Mn<sub>3</sub>GaN (Pm-3m, #221); r2SCAN; gain of a non-collinear order over the lowest collinear one: 44.2 meV per magnetic atom; gain of a non-collinear order with the crystal held: 56.5 meV per magnetic atom; gain of a non-coplanar order over the lowest flat or collinear one: 0.0 meV per magnetic atom; gain of the lowest order found, collinear or not, over the try's own: 72.9 meV per magnetic atom; angle between the nearest spins that lie on no one line: 120 °; net moment per magnetic atom with spins free to turn: 0.00 μB